Simulation summary

Formula, Case, Method, Remark, Initial-state zinc 1s core-electron binding energy minus its mean value in the film without defects [eV], "Zn 1s BE shift (initial state only, same atom, defective minus pristine) [eV]"
amorphous form of InGaZnO4, "Zn atom (bonded to 4 O; 2.25 Å from the defect) at an O vacancy (charge +2; the missing O was bonded to 3 In and 1 Zn; nearest metals In at 2.1 Å, Zn at 2.2 Å, In at 2.4 Å, In at 2.9 Å and Ga at 3.0 Å)", r2SCAN meta-GGA, "not checked against measurements; a learned potential made the glass; without the cell's charged background, about 0.2 eV higher per unit of positive charge; with the core hole its sign may differ", -0.07, -0.05